Computed values

With PET-MAD-S 1.6 (machine-learned potential), we obtain for hexagonal MgZn₃Te₄ [P6₃mc] an E_f of -0.70 eV atom⁻¹.

With DFT-r2SCAN, we obtain for cubic CdSe [F-43m] (remark: doubtful: it includes the strain energy of another functional's geometry) an E_f of -0.75 eV atom⁻¹. In the lab, CdSe (P63mc) shows a formation enthalpy of -136 kJ/mol.

Calculations on a two-dimensional (2D) nanosheet of monoclinic HfNbSe₄ [P2/m] (1-layer slab) with PBE+D3(BJ) yield an E_f of -0.92 eV atom⁻¹.

Calculations on rhombohedral BiSbTe₃ [R3m] with PBE+D3(BJ) yield an E_f of -0.18 eV atom⁻¹.

Calculations on NbAsP [Cm] with PET-MAD-S 1.6 (machine-learned potential) yield an E_f of -0.67 eV atom⁻¹.

With optB86b-vdW, we obtain for CdI2-type VTe₂ (remark: doubtful: it includes the strain energy of another functional's geometry) an E_f of -0.29 eV atom⁻¹.

Calculations on monoclinic Bi₂Sb₂SeSTe₄ [Cm] with DFT-PBEsol yield an E_f of -0.21 eV atom⁻¹.

Calculations on SnSiS2Se2 [C2] with DFT-r2SCAN (remark: doubtful: it includes the strain energy of another functional's geometry) yield an E_f of -0.53 eV atom⁻¹.

Calculations on hexagonal NaHg₂ [P6/mmm] with DFT-PBEsol (remark: doubtful: it includes the strain energy of another functional's geometry) yield an E_f of -0.25 eV atom⁻¹. In experiments on NaHg2 (P6/mmm), the formation enthalpy is -0.27 eV/atom (298 K).

With PET-MAD-S 1.6+D3(BJ) (machine-learned potential), we obtain for monoclinic In₄Te₂SeS [Pm] an E_f of -0.56 eV atom⁻¹.

With DFT-PBEsol, we obtain for rhombohedral TiGa₃O₆ [R3] an E_f of -2.13 eV atom⁻¹.

Calculations on a two-dimensional (2D) nanosheet of ZrSn₂SeS₅ with DFT-r2SCAN yield an E_f of -0.86 eV atom⁻¹.